According to r2SCAN meta-GGA, an ordered alloy formed by replacing 1 out of every 16 Mo atoms with Si in Mo (Im-3m) (charge-neutral Mo15Si cell with Pm-3m symmetry) (remark: good to about 1 Å³) has a volume difference from the pure host crystal per silicon atom of -3.5 Å3.